formula & symmetry & case & functional & remark & result & measured \\
\hline
Li$_{2}$O & Fm$\bar{3}$m & boron incorporated on the lithium sublattice (BLi), 1 in 32 & HSE06 hybrid DFT & - & theoretical maximum gap around the Fermi energy 5.014 eV; theoretical HOMO-LUMO energy gap ΔE$_{HL}$ 5.014 eV & undoped Li2O (Fm-3m): band gap 8.0 eV (single crystal) \\
Rb4IrO4 & I4/m & (100) surface, 4.1 Å film & HISS & not the ground state & theoretical band-gap energy 1.72 eV & - \\
AsAuTe & Pca2$_{1}$ & atomically thin sheet, 2 layers & r2SCAN+rVV10 & - & cleavage energy 0.42 J/m^2 & - \\
RbSe$_{2}$Ti (001) surface & C2/c & 11.0 Å film & r2SCAN+rVV10 & - & ionization energy 4.17 eV & - \\